Crystal; System; Method; Remark; Result
Si-terminated tetragonal MoSi2(112) with adsorbed cyclo[CCHCHCHCHCH]; -; r2SCAN+rVV10//rev-vdW-DF2; the same calculation in rev-vdW-DF2 missed its lab check; E_f (vs. CH4(g), H2(g)) 6.53 eV
elementary step CH2CHC* + * → CHCHC* + H* on Ru(10-11); -; rev-vdW-DF2; -; "stretched C-H bond length in the TS geometry (bond breaking) 1.57 angstrom; abs(ν_imag) at the TS, rigid slab 906 cm-1; total net Bader charge of the adsorbed species in the TS geometry -0.85 e; ZPE correction to E_a,fwd -0.13 eV"
the first intermediate in the aqueous cleavage of the B-O bond of B(OH)2-OSi(OH)3 (a cluster model of borosilicate glass) by HF; "3 further explicit waters, etchant at 1 mol/L, associative path; at this point: adduct"; ωB97M-V/SMD//B3LYP-D4; -; "Wiberg index of the scissile B–O bond to the leaving group 0.78; IAO charge on the central B atom 0.96 e; leaving O atom charge (IAO) -0.91 e; Wiberg bond index of the newly formed B–F bond 0.70"
interstitial F at the Σ5 (310)[001] symmetric tilt grain boundary in CsCl-type RhAl; most stable interstitial site, one solute atom per 0.84 nm²; r2SCAN; not checked against measurements; energy of the segregated solute minus that of the solute at an interstitial site in bulk RhAl -3.21 eV